Simulation summary

Nb_Si at the perfect screw dislocation in Si in Fd-3m, No. 227 (Burgers vector 1/2⟨110⟩, line along ⟨110⟩, core structure: glide set, reconstructed with a double period, one defect per 15.4 Å of line) was studied in HSE06 on r2SCAN geometries (remark: the same calculation in r2SCAN missed its lab check), where its defect–dislocation binding energy at E$_{F}$ = E$_{V}$ + 0.22 eV, positive for attraction equals 1.58 eV and its defect–dislocation binding energy at E$_{F}$ = E$_{V}$ + 0.95 eV, positive for attraction equals 1.48 eV. The reaction AlMe3 → AlMe2* + Me* (dissociative adsorption) on bare Ti(0001) (1.19 nm² cell) was studied in r2SCAN+rVV10 (remark: not checked against measurements; r2SCAN+rVV10's magnetism here may be an artefact), where its adsorption energy of the reactant before it reacts (negative values mean binding) equals -2.37 eV and its reaction energy relative to the separated reactants, product at the best site found equals -2.79 eV.